formula	case	theory	remark	relative energy of the upright or heaped isomer with respect to the flat-lying isomer [eV]
Fe_6 on fully CH3-terminated Si(111) (one CH3 on each top Si atom)	no chemical reaction with the support	DFT-PBEsol	the same calculation in r2SCAN+rVV10 missed its lab check; may include a change of the surface itself; an atom lies within the surface; the lowest form lies wholly beneath the top layer; rests on an intact structure that is metastable against reacting with the surface; the flat form may be barely stable, or a saddle; its magnetic state differs between methods; the flat form isn't level	-0.61
5-atom Co cluster on the bare m-WO3(001) surface	no chemical reaction with the support	rev-vdW-DF2	the same calculation in r2SCAN+rVV10 missed its lab check; an atom lies within the surface; the flat form isn't level	-0.73
cluster of 4 Nb atoms on adsorbate-free Ge(100) in the p(2×2) buckled-dimer reconstruction	no chemical reaction with the support	rev-vdW-DF2	the same calculation in r2SCAN+rVV10 missed its lab check; an atom lies within the surface; may include a change of the surface itself; the flat form isn't level	0.92
a 6-atom Mg cluster on bare β-Si3N4(0001)	unreacted with the surface	r²SCAN+rVV10	this method missed its lab check; an atom lies within the surface; the surface is metastable, as it has a lower form; the flat form isn't level	0.90